In_Ti in MAX-phase Ti₂GaN (6.25% In doping) was studied in r²SCAN, where its lattice parameter a equals 3.014 Å, its unit-cell parameter c equals 13.37 Å, its doped-site bond distance d_avg, averaged over the 3 nearest neighbours equals 2.463 Å and its relative variation of the volume per atom equals 1.989 %.

Within r²SCAN, Zr2Nb2C3 (C2/m) is found to have a lattice parameter a of 10.96 Å, a lattice parameter b of 3.273 Å, a unit-cell parameter c of 5.547 Å, a ρ_calc of 6.951 g/cc, a ⟨dNN⟩ of 2.208 Å and a conventional unit cell angle β of 104.0 °.

Within PBEsol, Re_Mn in Y₃Mn₂Ni₇ intermetallic (C2/m) (1 out of 6) is found to have a lattice parameter a of 8.621 Å, a lattice parameter b of 4.973 Å, a unit-cell parameter c of 8.525 Å, a doped-site bond distance d_avg, averaged over the 6 nearest neighbours of 2.483 Å and a relative variation of the volume per atom of 0.001 %.

As_Si in WMn₂Si (tungsten manganese silicide) (P4/mmm) (1 out of 8) was studied in r²SCAN, where its lattice parameter a equals 4.040 Å, its unit-cell parameter c equals 2.941 Å, its doped-site bond distance d_avg, averaged over the 8 nearest neighbours equals 2.505 Å and its relative variation of the volume per atom equals 0.462 %.

Si substituting for Ga in Ca3GaO (Pm-3m) (1 in 7) was studied in r²SCAN, where its lattice parameter a equals 4.758 Å, its doped-site bond distance d_avg, averaged over the 12 nearest neighbours equals 3.335 Å and its relative variation of the volume per atom equals -0.762 %.

Cr_Pt in NbSnPtS₆ (niobium tin platinum sulfide) (P3m1) (1 out of 4) was studied in r2SCAN+rVV10, where its lattice parameter a equals 3.521 Å, its unit-cell parameter c equals 17.10 Å, its doped-site bond distance d_avg, averaged over the 6 nearest neighbours equals 2.401 Å and its relative variation of the volume per atom equals -0.852 %.

Cu_Pt in HfPtNi₄ intermetallic (F4̄3m) (1 out of 4) was studied in r²SCAN, where its lattice parameter a equals 6.685 Å, its doped-site bond distance d_avg, averaged over the 16 nearest neighbours equals 2.788 Å and its relative variation of the volume per atom equals -0.588 %.

Pd_Si in stannite Cu₂HgSiTe₄ (1 out of 4) was studied in r²SCAN, where its lattice parameter a equals 6.147 Å, its unit-cell parameter c equals 11.84 Å, its doped-site bond distance d_avg, averaged over the 4 nearest neighbours equals 2.588 Å and its relative variation of the volume per atom equals -0.166 %.

Li_Ti (12-fold site) in Ti₅Se₄ (titanium selenide) (I4/m) (6.67% Li doping) was studied in r²SCAN, where its lattice parameter a equals 9.622 Å, its unit-cell parameter c equals 3.537 Å, its doped-site bond distance d_avg, averaged over the 12 nearest neighbours equals 2.781 Å and its relative variation of the volume per atom equals -0.048 %.

Within r2SCAN+D3(BJ), W3MoS5Te3 (P1) is found to have a lattice parameter a of 3.302 Å, a lattice parameter b of 5.664 Å and a unit-cell parameter c of 13.81 Å.

I substituting for Se in Se (Pm-3m) (1 in 32) was studied in r²SCAN, where its lattice parameter a equals 2.835 Å, its doped-site bond distance d_avg, averaged over the 6 nearest neighbours equals 3.026 Å and its relative variation of the volume per atom equals 2.255 %.

Within r²SCAN, Y substituting for La in La2Pt6PdB (R-3m) (1 in 8) is found to have a lattice parameter a of 5.607 Å, a unit-cell parameter c of 20.55 Å, a doped-site bond distance d_avg, averaged over the 6 nearest neighbours of 3.004 Å and a relative variation of the volume per atom of -0.573 %.

Nb_Ti (next to 3 C and 1 N) in Ti₈C₃N₂ (C2/m) (1 out of 16) was studied in r²SCAN, where its lattice parameter a equals 10.52 Å, its lattice parameter b equals 6.054 Å, its unit-cell parameter c equals 5.278 Å, its doped-site bond distance d_avg, averaged over the 4 nearest neighbours equals 2.182 Å and its relative variation of the volume per atom equals 0.527 %.

P_N in Z phase (NbCrN) (1 out of 8) was studied in r²SCAN, where its lattice parameter a equals 3.056 Å, its unit-cell parameter c equals 7.482 Å, its doped-site bond distance d_avg, averaged over the 6 nearest neighbours equals 2.339 Å and its relative variation of the volume per atom equals 4.875 %.

Se_S (next to 1 Ag, 2 Y and 1 Zr) in YAgZrS₄ (yttrium silver zirconium sulfide) (Imma) (1 out of 16) was studied in r²SCAN, where its lattice parameter a equals 7.633 Å, its lattice parameter b equals 7.924 Å, its unit-cell parameter c equals 11.04 Å, its doped-site bond distance d_avg, averaged over the 4 nearest neighbours equals 2.736 Å and its relative variation of the volume per atom equals 0.761 %.

Y substituting for Sc (5-fold site) in Sc2Zn2O5 (R3m) (1 in 8) was studied in r²SCAN, where its lattice parameter a equals 3.372 Å, its unit-cell parameter c equals 34.16 Å, its doped-site bond distance d_avg, averaged over the 5 nearest neighbours equals 2.130 Å and its relative variation of the volume per atom equals 2.123 %.